Computed values

formula & symmetry & system & theory & remark & result \\
\hline
α-cristobalite SiO2(101) with 4.9 F per nm² & - & etch step (*O)3SiF + ClF3(g) → (*O)2SiF2 + *OClF2 (ClF3 breaking the Si-O back bond), 1.63 nm² cell & RPBE//r2SCAN+rVV10 & not checked against measurements; other bonds change too & ΔE (separated reactants → product) 1.27 eV \\
breaking of the silicon-silicon bond in Si(SiH$_{3}$)F$_{2}$-SiH$_{3}$ (a molecular model of silicon) by HF under aqueous conditions & - & associative attack at 1 molar etchant, with 6 more water molecules included explicitly & ωB97M-V/C-PCM//B3LYP-D4 & this method missed its lab check; B3LYP-D4 and ωB97M-V disagree, so the saddle may be misplaced & Gibbs free energy barrier at 25 °C (largest rise from the reactants or any preceding minimum) 88.0 kJ/mol; log10 of the reaction rate per bond in 1/s from the Eyring equation at 25 °C with 1 M etchant -2.6 \\
the Si adatom on Si-terminated fluorite NiSi2(311) & - & ideal cut, lowest-energy termination & RPBE + transition-state theory with r2SCAN vibrations & the same calculation in r2SCAN missed its lab check on pure metals' adatoms; a lower path may exist; this ideal face wouldn't be stable in equilibrium & log10 of the [0$\bar{1}$1]-direction defect diffusion coefficient in cm²/s at 300 °C -8.8 \\
amorphous Si$_{3}$N$_{4}$ with 4.3 NH$_{2}$ and 4.3 NH per nm², with adsorbed SiH$_{2}$I$_{2}$ & - & undissociated, 0.86 molecules/nm² & r2SCAN+rVV10 & partly dissociated, with a bond stretched by over 18%; one small patch, and a learned potential made the glass; the surface is metastable, as it has a lower form & Bader net charge on the adsorbed molecule or its fragments -0.01 e; vacuum energy level shift on adsorption 1.72 eV \\
tetragonal Al$_{3}$CuLa & No. 107 & r2SCAN-optimized geometry & r2SCAN + spin-orbit coupling & - & ρ₀λ product along a (constant mean free path approximation) 18.8 ×10⁻¹⁶ Ω m²; ρ₀λ product along c (constant mean free path approximation) 23.5 ×10⁻¹⁶ Ω m²; constant-mean-free-path ρλ (harmonic mean over the three principal axes) 20.2 ×10⁻¹⁶ Ω m² \\
amorphous InGaZnO$_{4}$ cooled from the melt at 3 K/ps & - & O atom (bonded to 2 In and 1 Ga; 3.25 Å from the defect) at an O vacancy holding one H (charge +1; as H on metal; the missing O was bonded to 2 In and 1 Zn; nearest metals Zn at 1.8 Å, In at 2.1 Å, In at 2.1 Å, Ga at 3.3 Å and Zn at 3.5 Å) & r2SCAN meta-GGA & such values missed their lab check; a learned potential made the glass & oxygen-17 quadrupolar coupling C_Q 5.62 MHz; EFG asymmetry parameter η 0.31 \\
CHNH* → CNH* + H* on the Si-terminated tetragonal MoSi$_{2}$(112) surface & - & - & r2SCAN+rVV10//rev-vdW-DF2 & the same calculation in rev-vdW-DF2 missed its lab check & transition-state energy relative to the adsorbed reactant 1.19 eV \\
zinc-blende SiGe & F-43m & Cu on Si's site, an ordered alloy, charge 0, spin 1/2, about Cs symmetry, nucleus: Si with 4 Ge at 2.40 to 2.41 Å, 2.4 Å from the atom with the most spin & DD-PBE0 on HSE06 geometries & not the lowest state that a search found; not HSE06's ground state; probably depends on the cell's size; a mean over unlike nuclei or directions; sensitive to the k-mesh; the isotropic part lacks core polarization & ²⁹Si a$_{iso}$ -8.73 MHz; anisotropic ²⁹Si hyperfine constant b (A∥ = a + 2b) -3.77 MHz \\
Ti-site-substituted SrTiO$_{3}$ in the perovskite structure (1 Si per 8 f.u.) & - & R$\bar{3}$, stress-free & GGA-PBEsol & not checked against measurements & lowest optical phonon frequency ω(Γ) for the 40-atom cell with no LO-TO correction 40 cm⁻¹; frequency of the highest zone-center optical mode (40 atoms per cell, no LO/TO splitting) 835 cm⁻¹ \\
free pair of neutral neon and sodium atoms & - & lowest-lying state found, classical elastic scattering, repulsive part of the interaction, Na initially at rest, vs. Ne lab kinetic energy & scalar-relativistic r2SCAN & not checked against measurements & nuclear stopping cross section per target atom at a projectile energy of 188 eV 211 eV Å²; nuclear stopping cross section per target atom at a projectile energy of 563 eV 295 eV Å²; nuclear stopping cross section per target atom at a projectile energy of 1878 eV 409 eV Å²; nuclear stopping cross section per target atom at a projectile energy of 5633 eV 483 eV Å² \\
OH-covered Cu$_{2}$O(100) (5.6 bridging OH per nm²), a model for native Cu oxide & - & reaction C6H6N* + H2 → aniline + H* at a full inhibitor layer of aniline (bound by aniline + OH* → C6H6N* + H2O; 4.2 per nm²), 1.43 nm² supercell, gas pressure 10 Pa & transition-state theory on HSE06-D3(BJ)//r2SCAN+rVV10 & r2SCAN+rVV10 missed its lab check on layers' densities and losses; a higher saddle may lie on the way; a lower path may exist & common logarithm of the rate coefficient for the reverse process (per second) at 250 °C 2.4; log10 of the reactive sticking coefficient at 250 °C -17.9 \\
hydroxylated m-HfO$_{2}$($\bar{1}$11) with 2.3 terminal and 2.3 bridging OH groups per nm² & - & band of the bend of CH bonded to two C (mixed with the C-C stretch of CH bonded to two C; the highest in wavenumber of 9 such; one mode per cell) at the reacting site after the step OH* + aniline → NHPh* + H2O, supercell cross-section 1.3 nm² & GGA-PBEsol & not checked against measurements; the product may have lower forms & infrared intensity per cell for polarization perpendicular to the surface 30 km/mol \\
peroxide center from intrinsic hole trapping (q = +2) in amorphous indium-gallium-zinc oxide with a metal atom ratio of 3:2:1 & - & averaged over sites at the valence band maximum, Fermi level at the CBM, relative to the defect-free film & DD-PBE0 & a learned potential made the glass; not checked against measurements, and a related check on crystals missed & charged-state formation energy (q = +2) 3.85 eV \\
gas-phase dissociation SiMe3(iPr)⁺ → SiMe2(iPr) + CH3⁺ & - & - & ωB97M-V//ωB97X-D3(BJ) & not checked against measurements & energy of dissociation at 0 K 5.32 eV \\
Co segregated at the Σ5 (310)[001] symmetric tilt grain boundary in fcc Ir & - & substitutional at an Ir site 2.3 Å from the GB plane, one solute per 0.94 nm² & r2SCAN meta-GGA & this method missed its lab check & solute binding energy relative to a substitutional site in bulk Ir, negative if bound 0.07 eV \\
B-Nb$_{2}$O$_{5}$ & - & point defect Li$_{i}$ & r2SCAN with HSE06 band edges & a lower state may be missing; a further charge may be stable & q$_{max}$ (stable charge states) 1 e; q$_{min}$ (lowest stable charge state) 0.00 e \\
free pair of neutral xenon and mercury atoms & - & lowest-energy state found, with respect to the isolated atoms & scalar-relativistic CCSD(T) & not checked against measurements & interatomic potential energy U(r) at r = 0.45 Å 6409.8 eV; interatomic potential energy U(r) at r = 0.5 Å 4660.4 eV; interatomic potential energy U(r) at r = 0.6 Å 2625.2 eV; interatomic potential energy U(r) at r = 0.7 Å 1530.4 eV; interatomic potential energy U(r) at r = 0.8 Å 934.8 eV; interatomic potential energy U(r) at r = 1 Å 376.7 eV \\
an isolated pair of neutral Na and Cd atoms & - & lowest electronic state found, head-on collision, by centre-of-mass energy & scalar-relativistic r2SCAN & not checked against measurements & minimum internuclear distance at a collision energy of 1 eV 2.237 Å; minimum internuclear distance at a collision energy of 3 eV 1.921 Å; minimum internuclear distance at a collision energy of 10 eV 1.559 Å; minimum internuclear distance at a collision energy of 30 eV 1.269 Å; minimum internuclear distance at a collision energy of 100 eV 0.990 Å; minimum internuclear distance at a collision energy of 300 eV 0.735 Å \\
solid Cu4(C3H5O2)3(O2CCF3) (C3H5O2 has SMILES CCC(=O)[O-]) & - & molecular crystal, space group P-1, 2 formula units per primitive cell, an ordered model of a disordered crystal & r2SCAN-D4//rev-vdW-DF2 & the same calculation in rev-vdW-DF2 missed its lab check on differences between like compounds & static sublimation energy without vibrational contributions 195.5 kJ/mol; ΔH$_{sub}$(298 K) estimated as ΔE$_{static}$ − 2RT 190.5 kJ/mol; D4 dispersion correction to the static sublimation energy 98.6 kJ/mol \\
bond scission in RhCl(CO)$_{2}$* to give RhCl(CO)* and CO* on Rh(111) with a pre-existing CH$_{3}$ adlayer of density 6.0 nm⁻² & - & cell cross-section 1.01 nm^2 & harmonic transition-state theory on rev-vdW-DF2 & this method missed its lab check on clean surfaces' barriers; the barrier may be too high, as the path starts above the reactants' lowest state; the layer rearranges into a higher form than its reference, and a lower one may exist; the search may have missed a lower arrangement of the layer; may be too fast, as any rise to the separated fragments isn't counted & log10(k$_{1}$/s⁻¹), forward step, T = 200 °C 8.7; log10(k$_{1}$/s⁻¹), forward step, T = 300 °C 9.4; log10(k$_{1}$/s⁻¹), forward step, T = 400 °C 9.9; log10 of the probability of reaction per impinging gas molecule at 300 °C, provided the layer does not block it 0.0 \\
V_O in a TiN(001)/m-HfO$_{2}$(010)/TiN(001) stack & - & in monoclinic HfO$_{2}$, 6.9 Å from the outermost electrode layer at interface 1, site with 4 Hf nearest neighbours, areal density 9.4×10¹³ cm⁻² & LAK & one site in one model & charge state of the defect when the electrode sets the Fermi level 0.00 e; change in the electrode's Bader electron count caused by the defect -0.01 \\
polar orthorhombic (Pca21) ZrO2 with N on 3.12% of the anion sites and F on 3.12% of the anion sites & - & no external stress, supercell composition Zr$_{32}$O$_{60}$N$_{2}$F$_{2}$ & r2SCAN+rVV10 & - & volume per cation 34.06 Å³; d$_{polar}$, anion average, referenced to fluorite sites 0.284 Å \\
free pair of neutral yttrium and niobium atoms & - & lowest-energy state found, with respect to the isolated atoms & scalar-relativistic CCSD(T) & not checked against measurements & interatomic potential energy U(r) at r = 0.3 Å 9832.5 eV; interatomic potential energy U(r) at r = 0.45 Å 3348.6 eV; interatomic potential energy U(r) at r = 0.5 Å 2387.7 eV; interatomic potential energy U(r) at r = 0.6 Å 1314.3 eV; interatomic potential energy U(r) at r = 0.7 Å 789.4 eV; interatomic potential energy U(r) at r = 0.8 Å 494.6 eV \\
clean Ru(0001) vs. amorphous HfO$_{2}$ with 6.7 OH/nm² & - & initial uptake of bis(ethylcyclopentadienyl)ruthenium after the inhibitor (dimethylamino)trimethylsilane (100 Pa; a full layer wherever it stays), precursor supplied at 10 Pa & transition-state theory on rev-vdW-DF2//r2SCAN+rVV10 (no better than guessing on published processes) & this method missed its lab check on sticking probabilities; first steps on ideal surfaces, not a film's selectivity; one patch of a glass that a learned potential made; this approach missed its lab check on selectivity; uptake on HfO2 is rough; uptake on Ru(0001) is rough & log10 uptake rate on Ru(0001) minus log10 uptake rate on HfO$_{2}$ at 150 °C 28.8; log10 uptake rate on Ru(0001) minus log10 uptake rate on HfO$_{2}$ at 250 °C 23.3 \\